[r2SCAN meta-GGA] CsPF6 [No. 216]: density = 2.59 g/cm³, energy above competing phases = 23 meV/atom, cohesive energy = 4.18 eV/atom
[r2SCAN meta-GGA] CoLu [No. 141]: density = 10.21 g/cm³, energy above competing phases = 67 meV/atom, cohesive energy = 4.67 eV/atom, states at Fermi level = 0.53 per eV per atom